Relaxed structures from a DFT study of an O vacancy near the interface of amorphous Al2O3 on ZnO(11-20)

They can include metastable forms and reference structures, such as a clean host or a free molecule. Learned potentials proposed many of the starting structures, and made any amorphous part.

A reaction's end (Al50H2O138Zn64), relaxed in r2SCAN:
254
Lattice="11.2082 0 0 0 10.4233 0 0 0 24.4161" pbc="T T T"
Zn 7.525 2.716 0.263
O 3.941 7.178 0.523
O 9.681 1.746 0.599
Zn 3.829 5.177 0.626
O 7.561 10.066 0.605
Zn 9.556 10.213 0.604
O 7.546 4.629 0.704
Zn 1.863 2.634 0.802
O 1.868 4.638 0.763
O 9.472 7.296 0.849
Zn 1.989 7.931 0.78
Zn 7.636 7.949 0.821
O 1.997 9.83 0.83
Zn 3.744 0.087 0.946
O 3.782 2.095 0.853
Zn 9.305 5.262 0.943
O 6.73 2.098 2.193
Zn 6.74 0.142 2.325
Zn 10.349 2.537 2.263
O 4.732 4.665 2.293
Zn 6.638 5.228 2.256
Zn 4.828 7.827 2.261
O 1.043 1.985 2.405
Zn 4.889 2.697 2.401
O 10.412 4.536 2.371
O 1.13 7.197 2.444
O 6.685 7.226 2.362
Zn 10.486 7.833 2.437
O 4.882 9.816 2.352
O 10.384 9.789 2.361
Zn 1.036 10.419 2.378
Zn 1.039 5.244 2.479
O 9.482 1.981 3.939
Zn 7.619 2.635 3.859
O 7.59 4.61 3.911
O 3.92 7.22 3.913
O 7.618 9.815 3.937
Zn 3.919 0 3.982
Zn 9.489 0.004 3.986
O 3.917 1.985 3.955
Zn 2.039 2.586 3.994
O 2.033 4.567 4.012
Zn 3.881 5.243 3.964
Zn 9.464 5.184 3.996
O 9.495 7.166 4.004
Zn 7.633 7.831 3.968
Zn 2.057 7.856 4.035
O 2.04 9.825 4.005
O 6.718 1.956 5.506
Zn 10.449 2.583 5.546
Zn 6.702 5.22 5.535
O 1.109 1.964 5.613
Zn 4.858 2.599 5.574
O 4.832 4.585 5.566
O 10.444 4.562 5.584
Zn 1.097 5.194 5.629
O 1.118 7.175 5.634
O 6.717 7.196 5.595
Zn 4.848 7.808 5.555
Zn 10.453 7.794 5.6
O 4.852 9.78 5.583
O 10.446 9.775 5.596
Zn 1.111 10.41 5.631
Zn 6.722 10.399 5.605
Zn 7.688 2.532 7.109
O 7.68 4.508 7.093
O 3.925 1.939 7.174
O 9.552 1.918 7.175
Zn 2.058 2.565 7.231
O 2.038 4.546 7.229
Zn 3.893 5.187 7.189
Zn 9.527 5.175 7.219
O 3.918 7.167 7.184
O 9.529 7.154 7.218
Zn 7.662 7.8 7.217
O 2.063 9.773 7.239
O 7.649 9.781 7.249
Zn 3.955 10.381 7.229
Zn 9.535 10.364 7.242
Zn 2.047 7.796 7.255
Zn 6.666 5.02 8.655
O 6.771 2.012 8.781
Zn 4.87 2.527 8.786
Zn 10.492 2.509 8.792
O 4.798 4.513 8.812
O 10.473 4.493 8.808
O 6.731 6.996 8.752
Zn 4.897 7.782 8.767
Zn 10.47 7.775 8.827
O 4.992 9.772 8.794
O 1.161 1.935 8.873
Zn 1.127 5.142 8.868
O 1.131 7.128 8.879
O 10.427 9.748 8.901
Zn 1.095 10.378 8.859
Zn 6.929 0.015 9
O 3.976 1.909 10.4
O 9.581 1.91 10.432
Zn 7.736 2.61 10.38
O 7.654 4.65 10.35
Zn 3.908 5.164 10.438
O 9.576 7.01 10.4
O 3.995 7.146 10.432
H 6.659 8.787 10.399
O 2.089 9.707 10.393
Zn 3.955 10.341 10.386
Zn 2.117 2.541 10.501
O 2.038 4.54 10.502
Zn 9.638 4.985 10.5
Zn 7.662 6.975 10.473
Zn 2.109 7.744 10.465
H 6.101 8.274 10.509
Zn 9.294 10.3 10.47
Zn 6.997 10.282 11.737
O 6.783 1.896 12.012
Zn 10.65 2.322 12.015
Zn 10.445 7.645 12.049
O 5.039 9.785 11.957
Zn 4.863 2.472 12.068
O 10.545 4.308 12.097
O 4.833 4.493 12.096
Zn 6.715 4.97 12.126
Zn 4.877 7.777 12.128
O 10.466 9.622 12.137
Zn 1.17 10.218 12.106
O 1.319 1.765 12.154
Zn 1.158 5.098 12.236
O 1.206 7.167 12.224
O 6.693 6.951 12.308
O 8.027 4.095 13.138
O 9.214 6.492 13.148
O 8.009 9.266 13.11
O 2.698 9.414 13.155
O 9.286 1.509 13.412
O 3.745 1.608 13.4
Al 7.746 2.417 13.43
O 2.437 4.158 13.42
O 3.735 6.781 13.402
Al 4.188 10.326 13.507
Al 9.665 4.815 13.646
Al 3.967 5.024 13.624
Al 7.855 7.557 13.562
Al 2.284 7.78 13.563
Al 2.176 2.362 13.785
Al 9.553 9.946 13.847
O 0.199 5.541 14.337
O 0.562 2.849 14.373
O 11.064 0.244 14.585
O 5.439 9.928 14.593
Al 10.377 1.934 14.843
O 6.773 1.97 14.816
O 9.904 8.323 14.767
O 4.917 4.209 14.853
O 9.513 3.699 15.081
Al 11.131 7.077 15.12
O 1.343 8.136 15.063
Al 1.277 4.339 15.286
O 7.517 7.325 15.316
Al 6.755 0.238 15.393
O 8.524 10.342 15.501
O 2.377 0.405 15.692
O 2.751 5.548 15.688
Al 0.96 9.865 15.696
O 2.506 2.992 15.793
Al 6.156 3.206 15.948
O 6.864 4.849 16.248
Al 8.967 7.833 16.247
Al 3.783 4.144 16.266
O 4.974 7.686 16.334
Al 6.316 6.523 16.415
O 10.108 1.806 16.603
O 10.296 6.686 16.621
Al 3.151 1.503 16.849
Al 9.961 3.569 16.785
O 4.653 2.668 16.925
O 0.346 4.378 16.861
Al 3.443 6.735 16.98
O 6.341 0.075 17.096
Al 9.419 0.176 17.082
O 11.067 9.726 17.196
O 7.275 2.749 17.355
O 4.531 5.354 17.48
Al 5.021 9.124 17.609
O 1.724 6.812 17.721
O 8.687 8.792 17.677
O 3.909 0.052 17.823
Al 7.415 4.577 17.918
Al 0.169 5.916 17.969
O 7.189 6.571 18.004
O 9.186 4.437 18.149
Al 7.02 1.27 18.24
O 2.147 1.611 18.44
O 3.867 7.894 18.407
O 8.669 0.737 18.629
O 2.77 4.16 18.898
Al 7.573 8.078 18.873
Al 11.091 9.04 18.857
Al 1.316 3.058 19.119
Al 4.497 4.495 19.053
O 10.678 7.315 19.122
Al 2.347 7.658 19.143
O 6.126 9.09 19.149
Al 2.826 0.143 19.186
O 6.255 4.171 19.241
O 1.621 9.253 19.299
O 10.858 2.392 19.368
O 0.376 4.76 19.398
Al 9.961 3.958 19.746
O 6.279 1.479 19.927
Al 9.678 1.268 20.09
O 10.383 9.955 20.201
O 8.637 2.784 20.317
Al 5.721 10.254 20.445
Al 6.963 3.138 20.529
O 2.174 6.654 20.495
O 8.148 7.73 20.499
Al 9.798 6.965 20.643
Al 2.321 4.818 20.684
O 3.913 10.31 20.651
O 4.187 4.74 20.8
O 1.749 3.055 20.894
O 9.47 5.237 20.916
O 6.873 4.387 21.817
O 11.028 7.638 21.776
O 6.64 9.658 21.84
O 1.381 0.17 22.04
O 10.139 1.185 21.98
Al 10.876 9.938 21.965
Al 5.282 5.09 22.119
Al 7.101 7.792 22.118
Al 1.645 1.976 22.221
O 5.455 6.85 22.153
Al 1.602 7.107 22.151
Al 3.141 10.123 22.337
O 1.83 5.287 22.38
Al 8.643 4.948 22.515
O 2.933 8.284 22.541
O 3.303 1.587 22.725
O 8.473 6.798 22.796
O 8.782 3.307 23.124
Al 10.118 2.274 23.383
Al 4.577 7.934 23.414
O 0.675 2.772 23.518
O 4.625 4.18 23.517
O 10.162 9.231 23.45
O 6.126 1.583 23.636
O 10.301 5.33 23.605
Al 10.221 7.37 23.559
O 4.514 9.821 23.581
Al 6.362 10.172 23.613
Al 4.555 2.403 23.679
Al 0.844 5.099 23.787
O 6.39 8.26 23.814
O 0.874 7.004 23.926

A reaction's end (Al50H2O138Zn64), relaxed in r2SCAN:
254
Lattice="11.2082 0 0 0 10.4233 0 0 0 24.4161" pbc="T T T"
Zn 7.516 2.721 0.262
O 3.939 7.179 0.526
O 9.691 1.748 0.602
Zn 3.826 5.179 0.626
O 7.564 10.071 0.593
Zn 9.559 10.216 0.601
O 7.543 4.634 0.703
Zn 1.866 2.636 0.805
O 1.867 4.635 0.766
Zn 1.986 7.929 0.778
Zn 7.637 7.95 0.817
O 1.997 9.831 0.818
Zn 3.743 0.088 0.945
O 3.784 2.097 0.857
Zn 9.303 5.263 0.948
O 9.472 7.296 0.851
O 6.732 2.103 2.19
Zn 6.741 0.146 2.309
Zn 10.352 2.54 2.267
O 4.731 4.668 2.294
Zn 6.637 5.231 2.259
Zn 4.828 7.828 2.263
O 4.885 9.818 2.345
O 1.046 1.985 2.404
Zn 4.89 2.702 2.402
O 10.412 4.538 2.376
O 1.132 7.2 2.445
O 6.685 7.228 2.356
Zn 10.486 7.833 2.438
O 10.389 9.789 2.355
Zn 1.039 10.419 2.368
Zn 1.039 5.248 2.479
O 9.485 1.984 3.942
Zn 7.624 2.641 3.855
O 7.591 4.614 3.914
O 3.92 7.226 3.916
O 7.627 9.813 3.908
Zn 3.921 0.003 3.972
Zn 9.494 0.007 3.976
O 3.92 1.987 3.955
Zn 2.041 2.591 3.992
O 2.031 4.571 4.013
Zn 3.879 5.249 3.964
Zn 9.465 5.187 4.003
O 9.498 7.169 4.007
Zn 7.634 7.828 3.962
Zn 2.057 7.858 4.038
O 2.044 9.828 3.994
O 6.728 1.964 5.506
Zn 6.698 5.215 5.544
O 1.11 1.969 5.612
Zn 4.864 2.606 5.571
Zn 10.447 2.583 5.553
O 4.827 4.588 5.564
O 10.444 4.561 5.59
Zn 1.097 5.199 5.632
O 1.118 7.179 5.636
O 6.71 7.191 5.58
Zn 4.845 7.809 5.565
Zn 10.455 7.803 5.603
O 4.864 9.784 5.569
O 10.448 9.784 5.587
Zn 1.11 10.415 5.615
Zn 6.731 10.407 5.56
Zn 7.686 2.561 7.117
O 7.669 4.531 7.114
O 3.931 1.945 7.17
O 9.552 1.933 7.197
Zn 2.069 2.583 7.219
O 2.044 4.561 7.233
Zn 3.906 5.204 7.195
Zn 9.524 5.178 7.222
O 3.922 7.181 7.197
O 9.53 7.157 7.215
Zn 7.659 7.769 7.201
O 2.072 9.767 7.21
O 7.67 9.754 7.184
Zn 3.944 10.39 7.193
Zn 9.544 10.378 7.239
Zn 2.047 7.788 7.265
Zn 6.712 5.082 8.728
O 6.755 1.969 8.758
Zn 4.88 2.558 8.778
Zn 10.511 2.569 8.793
O 4.827 4.531 8.801
O 10.459 4.545 8.835
O 6.732 7.044 8.774
Zn 4.905 7.778 8.812
Zn 10.447 7.753 8.842
O 4.943 9.767 8.783
Zn 1.137 10.391 8.824
Zn 6.805 10.412 8.816
O 1.171 1.947 8.858
Zn 1.124 5.148 8.875
O 1.113 7.132 8.887
O 10.489 9.732 8.852
H 8.027 10.416 10.068
O 7.655 4.48 10.328
O 3.985 1.912 10.388
Zn 7.762 2.494 10.363
Zn 3.921 5.138 10.43
O 3.963 7.121 10.421
O 9.455 7.09 10.421
O 2.054 9.707 10.401
Zn 3.909 10.353 10.367
O 9.666 1.941 10.455
Zn 2.127 2.547 10.488
O 2.045 4.538 10.497
Zn 9.529 5.063 10.5
Zn 7.565 7.541 10.504
Zn 2.09 7.743 10.474
Zn 9.649 10.368 10.523
H 6.662 8.858 10.677
O 6.802 1.72 11.994
Zn 10.686 2.402 12.049
Zn 6.78 4.995 12.034
O 4.843 9.745 11.975
Zn 6.772 10.087 11.994
O 1.337 1.779 12.147
Zn 4.893 2.426 12.061
O 4.877 4.448 12.065
O 10.534 4.368 12.077
Zn 10.412 7.606 12.072
Zn 4.877 7.742 12.073
Zn 1.194 10.233 12.14
Zn 1.16 5.105 12.227
O 1.178 7.164 12.23
O 10.502 9.604 12.16
O 6.637 6.915 12.399
O 8.031 4.035 13.095
O 8.066 9.206 13.119
O 9.194 6.471 13.196
O 2.615 9.409 13.243
O 9.306 1.483 13.415
O 3.742 1.607 13.413
Al 7.747 2.359 13.389
O 2.456 4.169 13.397
O 3.712 6.757 13.382
Al 9.649 4.793 13.645
Al 4.007 5.006 13.566
Al 7.823 7.51 13.603
Al 2.261 7.745 13.581
Al 4.11 10.312 13.564
Al 2.186 2.397 13.767
Al 9.571 9.929 13.881
O 0.557 2.856 14.35
O 0.199 5.53 14.353
O 5.509 9.94 14.49
O 11.088 0.235 14.605
Al 10.384 1.926 14.847
O 6.775 1.972 14.8
O 4.913 4.219 14.845
O 9.917 8.316 14.807
O 9.511 3.692 15.087
Al 11.126 7.054 15.149
O 1.347 8.095 15.104
Al 1.268 4.339 15.305
Al 6.764 0.247 15.392
O 7.503 7.328 15.357
O 8.53 10.349 15.505
O 2.428 0.349 15.72
O 2.718 5.535 15.727
Al 0.984 9.838 15.707
O 2.502 2.974 15.77
Al 6.159 3.212 15.929
Al 3.776 4.143 16.249
O 6.863 4.851 16.249
O 4.953 7.7 16.336
Al 8.963 7.811 16.273
Al 6.284 6.517 16.438
O 10.119 1.801 16.607
O 10.284 6.657 16.644
Al 9.953 3.561 16.793
Al 3.16 1.498 16.857
O 4.65 2.67 16.91
O 0.345 4.357 16.884
Al 3.422 6.733 16.988
O 6.326 0.07 17.081
Al 9.429 0.171 17.087
O 11.076 9.722 17.207
O 7.271 2.741 17.343
O 4.543 5.363 17.468
Al 5.011 9.117 17.629
O 1.712 6.818 17.743
O 8.691 8.79 17.69
O 3.925 0.062 17.861
Al 7.411 4.569 17.917
Al 0.165 5.91 17.988
O 7.176 6.569 18.019
Al 7.012 1.264 18.233
O 9.179 4.427 18.158
O 2.141 1.613 18.434
O 3.864 7.886 18.422
O 8.664 0.737 18.625
O 2.767 4.167 18.885
Al 7.57 8.076 18.881
Al 11.09 9.037 18.867
Al 4.494 4.502 19.044
Al 1.311 3.061 19.111
O 10.672 7.313 19.135
Al 2.819 0.152 19.202
O 6.249 4.162 19.236
Al 2.344 7.662 19.16
O 6.126 9.093 19.152
O 1.619 9.257 19.314
O 10.854 2.391 19.372
O 0.373 4.758 19.416
Al 9.954 3.954 19.755
O 6.274 1.477 19.922
Al 9.671 1.266 20.09
O 10.376 9.954 20.208
O 8.63 2.779 20.322
Al 5.714 10.256 20.448
Al 6.956 3.134 20.529
O 2.171 6.654 20.505
O 8.143 7.729 20.508
Al 2.315 4.817 20.682
Al 9.79 6.96 20.654
O 3.908 10.314 20.665
O 4.183 4.743 20.793
O 1.756 3.049 20.884
O 9.461 5.232 20.922
O 6.865 4.385 21.815
O 11.024 7.626 21.784
O 6.636 9.66 21.839
O 1.376 0.176 22.044
O 10.137 1.19 21.985
Al 10.872 9.944 21.97
Al 5.275 5.091 22.115
Al 7.096 7.791 22.122
Al 1.641 1.983 22.22
O 5.449 6.851 22.154
Al 1.597 7.1 22.161
Al 3.133 10.124 22.348
O 1.827 5.277 22.381
Al 8.633 4.946 22.521
O 2.925 8.283 22.549
O 3.295 1.59 22.734
O 8.467 6.795 22.801
O 8.77 3.303 23.127
Al 10.114 2.28 23.385
Al 4.573 7.934 23.416
O 0.671 2.792 23.512
O 4.619 4.183 23.515
O 10.164 9.229 23.451
O 6.121 1.585 23.633
O 10.294 5.324 23.608
Al 10.222 7.365 23.563
O 4.512 9.822 23.581
Al 6.359 10.175 23.609
Al 4.551 2.407 23.68
Al 0.837 5.078 23.785
O 6.386 8.261 23.815
O 0.871 6.992 23.931

A reaction's end (Al50H2O138Zn64), relaxed in r2SCAN:
254
Lattice="11.2082 0 0 0 10.4233 0 0 0 24.4161" pbc="T T T"
Zn 7.519 2.719 0.261
O 3.936 7.18 0.522
O 9.678 1.746 0.599
Zn 3.825 5.179 0.623
O 7.555 10.068 0.607
Zn 9.551 10.214 0.606
O 7.54 4.631 0.706
Zn 1.857 2.636 0.802
O 1.863 4.639 0.763
Zn 1.983 7.932 0.782
Zn 7.63 7.951 0.824
O 1.989 9.831 0.832
Zn 3.736 0.09 0.941
O 3.776 2.098 0.85
Zn 9.299 5.264 0.943
O 9.466 7.298 0.851
O 6.722 2.101 2.192
Zn 6.73 0.145 2.325
Zn 10.341 2.538 2.265
O 4.724 4.668 2.293
Zn 6.63 5.231 2.257
Zn 4.819 7.831 2.262
O 4.872 9.819 2.349
O 1.035 1.987 2.403
Zn 4.88 2.7 2.399
O 10.403 4.538 2.374
O 1.119 7.199 2.444
O 6.677 7.23 2.365
Zn 10.474 7.835 2.443
O 10.372 9.792 2.368
Zn 1.025 10.421 2.377
Zn 1.03 5.246 2.477
O 9.474 1.983 3.941
Zn 7.612 2.641 3.855
O 7.582 4.616 3.913
O 3.905 7.225 3.912
O 7.604 9.819 3.938
Zn 3.901 0.003 3.974
Zn 9.476 0.005 3.994
O 3.905 1.988 3.951
Zn 2.026 2.588 3.995
O 2.02 4.57 4.013
Zn 3.868 5.247 3.961
Zn 9.456 5.188 4
O 9.483 7.171 4.012
Zn 7.621 7.836 3.973
Zn 2.04 7.859 4.037
O 2.022 9.828 4.007
O 6.711 1.975 5.505
Zn 6.69 5.212 5.539
O 1.095 1.966 5.615
Zn 4.847 2.605 5.569
Zn 10.433 2.583 5.554
O 4.819 4.589 5.562
O 10.428 4.563 5.591
Zn 1.082 5.196 5.631
O 1.101 7.177 5.637
O 6.699 7.192 5.599
Zn 4.832 7.814 5.554
Zn 10.433 7.796 5.616
O 4.841 9.785 5.572
O 10.419 9.777 5.614
Zn 1.084 10.412 5.63
Zn 6.709 10.418 5.603
Zn 7.675 2.547 7.116
O 7.66 4.531 7.114
O 3.918 1.94 7.168
O 9.535 1.915 7.184
Zn 2.055 2.571 7.225
O 2.037 4.55 7.223
Zn 3.891 5.197 7.189
Zn 9.516 5.181 7.229
O 3.921 7.174 7.189
O 9.507 7.162 7.239
Zn 2.053 7.796 7.246
Zn 7.607 7.796 7.217
O 2.05 9.771 7.227
O 7.602 9.798 7.25
Zn 3.933 10.384 7.208
Zn 9.502 10.357 7.27
Zn 6.659 5.048 8.691
O 6.758 2.005 8.775
Zn 4.862 2.534 8.779
Zn 10.5 2.507 8.783
O 4.793 4.514 8.807
O 10.48 4.485 8.8
O 6.678 7.031 8.837
Zn 4.867 7.795 8.81
Zn 10.522 7.761 8.842
O 4.934 9.767 8.792
O 1.171 1.944 8.875
Zn 1.132 5.129 8.87
O 1.157 7.117 8.877
O 10.461 9.763 8.917
Zn 1.116 10.389 8.856
Zn 6.817 0.01 9.017
H 8.56 8.345 8.956
H 8.265 8.868 9.418
O 7.671 4.615 10.34
O 3.978 1.914 10.399
O 9.602 1.923 10.443
Zn 7.729 2.58 10.376
Zn 3.904 5.146 10.438
O 9.638 6.956 10.43
O 3.971 7.124 10.433
O 2.083 9.703 10.402
Zn 3.937 10.352 10.392
Zn 2.12 2.54 10.512
O 2.033 4.535 10.509
Zn 9.643 4.957 10.502
Zn 7.699 7.053 10.484
Zn 2.101 7.741 10.481
Zn 9.422 10.351 10.554
Zn 7.015 10.174 11.606
O 5.063 9.742 11.908
O 6.793 1.862 11.996
Zn 10.675 2.336 12.039
Zn 4.894 2.463 12.06
O 10.551 4.307 12.112
O 4.865 4.492 12.082
Zn 6.75 4.981 12.092
Zn 10.468 7.617 12.077
Zn 4.896 7.762 12.064
Zn 1.2 10.213 12.132
O 1.336 1.756 12.165
O 6.723 6.996 12.236
O 1.228 7.161 12.245
O 10.497 9.607 12.154
Zn 1.166 5.092 12.252
O 8.023 4.084 13.142
O 8.029 9.271 13.099
O 9.204 6.484 13.163
O 2.73 9.402 13.155
O 9.301 1.51 13.411
O 3.769 1.589 13.386
Al 7.745 2.395 13.407
O 2.463 4.147 13.412
O 3.772 6.774 13.393
Al 4.231 10.307 13.472
Al 3.994 5.015 13.603
Al 7.858 7.57 13.552
Al 2.321 7.77 13.574
Al 9.658 4.81 13.654
Al 2.204 2.351 13.803
Al 9.56 9.944 13.857
O 0.211 5.541 14.342
O 0.578 2.846 14.374
O 11.073 0.243 14.588
O 5.467 9.907 14.569
Al 10.387 1.935 14.844
O 6.781 1.964 14.809
O 4.93 4.209 14.847
O 9.923 8.319 14.771
O 9.527 3.7 15.088
Al 11.153 7.077 15.129
O 1.366 8.137 15.068
Al 1.285 4.337 15.291
O 7.518 7.329 15.305
Al 6.766 0.232 15.38
O 8.535 10.339 15.498
O 2.378 0.419 15.688
O 2.753 5.549 15.692
Al 0.971 9.867 15.699
O 2.524 2.993 15.784
Al 6.17 3.204 15.938
O 6.872 4.851 16.244
Al 8.974 7.823 16.241
Al 3.796 4.149 16.258
O 4.977 7.687 16.332
Al 6.32 6.525 16.409
O 10.116 1.802 16.604
O 10.306 6.68 16.622
Al 3.162 1.506 16.848
Al 9.969 3.564 16.792
O 4.664 2.671 16.921
O 0.358 4.37 16.871
Al 3.447 6.735 16.981
O 6.344 0.075 17.083
Al 9.426 0.171 17.081
O 11.077 9.725 17.197
O 7.285 2.75 17.349
O 4.539 5.356 17.478
Al 5.027 9.124 17.605
O 1.728 6.814 17.725
O 8.694 8.79 17.669
O 3.914 0.052 17.819
Al 7.421 4.577 17.913
Al 0.175 5.914 17.973
O 7.197 6.575 17.997
Al 7.023 1.269 18.231
O 9.192 4.439 18.151
O 2.155 1.614 18.436
O 3.874 7.895 18.408
O 8.671 0.734 18.626
O 2.773 4.163 18.894
Al 7.579 8.081 18.867
Al 11.098 9.04 18.858
Al 4.5 4.496 19.049
Al 1.32 3.059 19.114
O 10.681 7.316 19.123
Al 2.354 7.66 19.144
O 6.133 9.095 19.143
Al 2.831 0.145 19.182
O 6.26 4.173 19.237
O 1.627 9.255 19.3
O 10.861 2.394 19.364
O 0.381 4.762 19.405
Al 9.964 3.959 19.748
O 6.283 1.48 19.919
Al 9.68 1.268 20.086
O 10.386 9.956 20.2
O 8.64 2.784 20.316
Al 5.725 10.256 20.44
Al 6.966 3.139 20.524
O 2.176 6.657 20.495
O 8.148 7.732 20.496
Al 9.798 6.967 20.643
O 3.917 10.312 20.648
Al 2.319 4.819 20.681
O 4.188 4.74 20.797
O 1.751 3.054 20.89
O 9.472 5.238 20.916
O 6.873 4.387 21.814
O 11.027 7.641 21.776
O 6.639 9.66 21.838
O 1.381 0.17 22.04
O 10.138 1.186 21.979
Al 10.875 9.938 21.965
Al 5.282 5.09 22.116
Al 7.099 7.793 22.116
Al 1.643 1.977 22.218
O 5.454 6.851 22.152
Al 1.601 7.109 22.151
Al 3.141 10.124 22.334
O 1.827 5.287 22.378
Al 8.642 4.949 22.513
O 2.932 8.286 22.539
O 3.302 1.588 22.722
O 8.471 6.799 22.794
O 8.78 3.309 23.125
Al 10.116 2.274 23.382
Al 4.575 7.934 23.413
O 0.673 2.773 23.515
O 4.623 4.182 23.515
O 10.16 9.233 23.452
O 6.123 1.585 23.635
O 10.297 5.333 23.606
Al 10.218 7.372 23.561
O 4.512 9.823 23.58
Al 6.359 10.174 23.612
Al 4.552 2.405 23.677
Al 0.84 5.1 23.785
O 6.388 8.261 23.813
O 0.871 7.005 23.925
